Compound  Symmetry  System  Theory  Remark  Result  observed
Hf<sub>3</sub>V  Fm-3m  -  r²SCAN  doubtful: the cell is unstable against strain in DFT  Hill shear modulus 39.24 GPa; Hill Young's modulus E<sub>H</sub> 107.0 GPa; Hill-averaged Poisson ratio 0.363; polycrystalline longitudinal sound velocity 3.839 km s⁻¹; transverse wave speed c<sub>T</sub> in a polycrystalline solid 1.782 km s⁻¹; Debye temperature Θ<sub>D</sub> from the average sound velocity 221.2 K  -
langasite-type Sr<sub>3</sub>Fe<sub>3</sub>Si<sub>2</sub>NbO<sub>14</sub>  -  Ge atom occupying a Si lattice site, 1/6 substitution  PBEsol+DMFT  not the ground state  highest long-lived on-site d-electron moment in the paramagnetic (PM) phase 4.685 μ_B; maximum equal-time d-shell moment 4.715 μ_B  -
ZnS  P3m1  Ge atom occupying a Zn lattice site (site 2 of 8), 4.17% Ge substitution  N12-SX  -  calculated largest energy gap near the Fermi level 2.314 eV; calculated E<sub>LUMO</sub> − E<sub>HOMO</sub> 2.314 eV  undoped ZnS (sphalerite, F-43m): band gap = 3.6 eV (at Γ)
corundum-type Ti2O3  R-3c  Fe substituting for Ti, 1 in 16  r²SCAN  -  electronic DOS in a window of about ±0.4 eV centered on the Fermi energy 0.491 states/eV per atom; electron spin polarization in an energy window around E<sub>F</sub> -12.87 %; net μ<sub>spin</sub> per cell 3.784 μ_B; max. atomic spin moment m<sub>s</sub> 3.479 μ_B  -